Calculations on an O atom (neighbours In at 2.08 Å (which has 5 O), In at 2.09 Å (5 O), In at 2.24 Å (6 O); 2.63 Å from the defect) at an O vacancy (charge +2; the missing O was bonded to 2 In and 1 Ga; nearest metals Ga at 2.1 Å, In at 2.3 Å, In at 2.4 Å, In at 3.4 Å and In at 3.6 Å) in amorphous ternary oxide containing indium and gallium in a mole ratio of 2 to 1 with r2SCAN (remark: not checked against measurements; a learned potential made the glass; without the cell's charged background, about 0.2 eV higher per unit of positive charge; with the core hole its sign may differ) yield an initial-state O 1s core-level binding energy shift relative to the O average in the defect-free film of -0.03 eV and a change in the atom's initial-state O 1s binding energy on introducing the defect of -0.62 eV.